DFT results

Q: What does HSE06 give for the (101) surface of BeZnSi2As4 (space group I-4) (ending in half a plane of As over Zn, from the bulk band edges)?
A: The CBM depth below vacuum is 3.2 eV.

Q: What does r2SCAN with HSE06 band edges give for vanadium incorporated on the Nb sublattice in double perovskite Sr2DyNbO6 (remark: further charges may be stable)?
A: The number of unpaired electrons per defect of charge +2 is 0.00, the number of unpaired electrons per defect of charge 0 is 0.00, the number of unpaired electrons per defect of charge -1 is 1 and the number of unpaired electrons per defect of charge -2 is 2.

Q: What does HSE06 give for the (001) surface of LaCrS3 (space group Pnma) (ending in S over La, from the bulk band edges)?
A: The ionization potential (IP) is 5.0 eV.

Task: estimate the r2SCAN on a learned potential's paths result for vacancy-mediated N self-diffusion in monoclinic N3 Y2 Zr2 (space group #12) (path: the easiest).
Answer: migration energy barrier 2.88 eV

Q: What does HSE06 give for N on O's site in ZnGaAlO4 (space group Imma) (site 8i at 0.23 0.25 0.02) (remark: further charges may be stable)?
A: The transition level ε(+3/+2) measured from the VBM is 0.48 eV, the transition level ε(+3/+2) measured down from the CBM is 4.62 eV, the transition level ε(+2/0) measured from the VBM is 1.15 eV, the transition level ε(+2/0) measured down from the CBM is 3.95 eV, the transition level ε(0/-1) measured from the VBM is 1.99 eV and the transition level ε(0/-1) measured down from the CBM is 3.11 eV.

Task: estimate the r2SCAN+rVV10 with HSE06 band edges result for O incorporated on the Sb sublattice in tetragonal Al1 In3 Sb4 (space group #121).
Answer: transition level ε(+1/-1) measured from the VBM 0.32 eV and transition level ε(+1/-1) measured down from the CBM 0.51 eV

Task: estimate the r2SCAN+rVV10 result for the (110) surface of MgCd2ZnTe4 (space group I-4) (ending in CdZnTe2 over Te, from the bulk band edges).
Answer: CBM depth below vacuum 4.0 eV

Task: estimate the HSE06 result for H in an interstitial position in orthorhombic As3 Ca4 (space group #55).
Answer: transition level ε(+1/-1) measured from the VBM 0.83 eV and transition level ε(+1/-1) measured down from the CBM 0.30 eV

Q: What does r²SCAN give for the (001) surface of Rb2WO4 (space group C2/m) (ending in O over O and Rb)?
A: The outward displacement of the outermost O atoms relative to the slab centre is -0.08 Å.

Q: What does HSE06 give for interstitial O in Ca2Ge7O16 (space group P-4b2)?
A: The transition level ε(+2/+1) measured from the VBM is 1.00 eV, the transition level ε(+2/+1) measured down from the CBM is 4.10 eV, the transition level ε(+1/0) measured from the VBM is 1.73 eV, the transition level ε(+1/0) measured down from the CBM is 3.37 eV, the transition level ε(0/-2) measured from the VBM is 3.05 eV and the transition level ε(0/-2) measured down from the CBM is 2.06 eV.

Q: What does r²SCAN give for the (001) surface of Cu2AlSe2S (space group Cc) (ending in Cu over CuAl)?
A: The work function Φ is 5.2 eV.

Q: What does r2SCAN+rVV10 give for a dilute Si solute in Y2C electride (space group R-3m) (remark: it replaces C)?
A: The enthalpy of solution at saturation is 1.72 eV and the volume change of the host lattice is 17.3 Å³ per solute atom.

Q: What does r2SCAN with HSE06 band edges give for Co on Cu's site in Cu2CdGeSe2S2 (space group C2) (in the growth that favours it most) (remark: further charges may be stable)?
A: The E_f(q = +1, E_F = E_VBM) is -0.06 eV, the E_f(q = 0, E_F = E_VBM) is 0.84 eV and the E_f(q = -1, E_F = E_VBM) is 2.87 eV.

Q: What does r²SCAN give for the (100) surface of Mg3NF3 (space group Pm-3m) (ending in Mg2NF over MgF2, from the bulk band edges)?
A: The ionization potential (IP) is 5.2 eV.

Q: What does r²SCAN give for the (001) surface of UPtGa5 (space group P4/mmm) (ending in half a plane of Pt over 2 Ga)?
A: The E_surf is 1.3 J m⁻².

Task: estimate the r²SCAN result for a (101)-oriented surface of tetragonal Ni1 Pd2 (space group #139) (outermost layer half a layer of Ni, subsurface Pd).
Answer: local magnetic moment of the topmost Ni atoms 1.19 μB and local magnetic moment of the topmost Pd atoms 0.32 μB